Simulation summary

crystal; space group; system; theory; result; experiment
Nb₂RuN₃; P3̄m1; -; DFT-r2SCAN; density of states within about 0.2 eV of the Fermi level 0.339 states/eV per atom; -
NiPdCoMn; Pmmm; -; DFT-r2SCAN; "density of states within about 0.2 eV of the Fermi level 0.521 states/eV per atom; mean Fermi velocity 4.713 10⁵ m/s; spin polarisation near the Fermi level -47.09 %; largest spin moment on one atom 3.791 μB"; -
Ni₂CaP₂; I4/mmm; -; DFT-PBEsol; density of states within about 0.2 eV of the Fermi level 0.426 states/eV per atom; -
Zr₅C₂As₃; R3̄m; -; DFT-PBEsol; density of states within about 0.2 eV of the Fermi level 0.335 states/eV per atom; -
VTiO₄; Cmmm; under uniaxial strain of -3% in the [001] direction, other dimensions fixed; DFT-PBEsol; "density of states within about 0.2 eV of the Fermi level 0.441 states/eV per atom; spin polarisation near the Fermi level 91.78 %; largest spin moment on one atom 0.914 μB"; -
Ga₂Al₂Sr; P3̄m1; -; DFT-PBE; "density of states within about 0.2 eV of the Fermi level 0.414 states/eV per atom; Drude plasma energy (mean over directions) 4.588 eV; Drude plasma energy (in the basal plane) 5.061 eV; resistivity times mean free path, ρλ (mean over directions) 17.03 10⁻¹⁶ Ω m²; resistivity times mean free path, ρλ (in the basal plane) 14.06 10⁻¹⁶ Ω m²"; -
Ni₂PAsSe₆; Cm; -3.6% (001) biaxial strain; DFT (LDA); "density of states within about 0.2 eV of the Fermi level 0.645 states/eV per atom; energy relative to the unstrained cell 27.17 meV/atom; mean in-plane stress, positive in tension -6.363 GPa"; -
Ir4PtNi2Al; R-3m; -; WC; density of states within about 0.2 eV of the Fermi level 1.306 states/eV per atom; -
NbWSe2Te2; P-6m2; -; DFT-r2SCAN; density of states within about 0.2 eV of the Fermi level 0.558 states/eV per atom; -
HfTaN2; P4/mmm; -; DFT-PBE; "density of states within about 0.2 eV of the Fermi level 0.379 states/eV per atom; mean Fermi velocity 9.698 10⁵ m/s"; -
Cu₂AgPd; P4/mmm; +1.5% (001) biaxial strain; DFT (LDA); "density of states within about 0.2 eV of the Fermi level 0.270 states/eV per atom; mean Fermi velocity 8.569 10⁵ m/s"; -
Pd; -; -; DFT-PBEsol; "density of states within about 0.2 eV of the Fermi level 2.148 states/eV per atom; mean Fermi velocity 2.949 10⁵ m/s; shear modulus (Hill average) 53.56 GPa; Young's modulus (Hill average) 148.0 GPa; elastic constant C11 248.2 GPa; elastic constant C12 187.3 GPa"; shear modulus 48 GPa (polycrystal, 298 K), Young's modulus 117 GPa (99.5% purity), C11 227.1 GPa (single crystal, 300 K), C12 177.1 GPa (single crystal, 293 K, ultrasonic)
Nb₂Si₃C₅; R3m; uniaxial [0001] strain of +1%; DFT-PBEsol; "density of states within about 0.2 eV of the Fermi level 0.394 states/eV per atom; energy relative to the unstrained cell 1.227 meV/atom; uniaxial stress, positive in tension 3.282 GPa"; -
TaTi; P6̄m2; -; PW91; "density of states within about 0.2 eV of the Fermi level 1.439 states/eV per atom; mean Fermi velocity 3.312 10⁵ m/s"; -
NiAs-type NiTe; P6₃/mmc; +0.5% (0001) biaxial strain; DFT-PBEsol; "density of states within about 0.2 eV of the Fermi level 0.604 states/eV per atom; mean Fermi velocity 4.899 10⁵ m/s; energy relative to the unstrained cell 0.589 meV/atom; mean in-plane stress, positive in tension 1.012 GPa"; -
LaPd2Si2; I4/mmm; -; DFT-PBE; "density of states within about 0.2 eV of the Fermi level 0.518 states/eV per atom; Drude plasma energy (mean over directions) 5.020 eV; Drude plasma energy (in the basal plane) 4.348 eV; Drude plasma energy (along c) 6.149 eV; resistivity times mean free path, ρλ (mean over directions) 12.20 10⁻¹⁶ Ω m²; resistivity times mean free path, ρλ (in the basal plane) 15.60 10⁻¹⁶ Ω m²"; -